Calculated properties

With RPA@r²SCAN, we obtain for ZrRuFeSn (space group P4/nmm, #129) an energy relative to the F-43m order of -4.124 meV/atom.